Crystal & Symmetry & lab value & Theory & Result \\
\hline
BaGe2 (barium digermanide) & P-3m1 & BaGe2 (orthorhombic BaSi2 type, Pnma): density 5.14 g/cm³ & r²SCAN & ρ_calc 5.606 g/cm³; nearest-neighbor distance averaged over all atoms 2.849 Å; unit-cell parameter a 4.244 Å; cell length c 5.368 Å; average of the 3 shortest interatomic distances from the Ge site 2.620 Å \\
BaRu2SnO6 & P4/mmm & - & r²SCAN & ρ_calc 7.284 g/cm³; nearest-neighbor distance averaged over all atoms 2.147 Å; unit-cell parameter a 3.980 Å; cell length c 7.977 Å; average of the 6 shortest interatomic distances from the Ru site 1.992 Å \\